Calculated properties

Q: What does PBE give for Ni₂HgSn (No. 164)?
A: The cell volume per atom is 18 A^3/atom.